- rhombohedral SnTa3(PO4)6 in R3: DFT-r2SCAN effective mass of electrons in the (001) plane 3.3 m_e, electron effective mass along [001] 3.7 m_e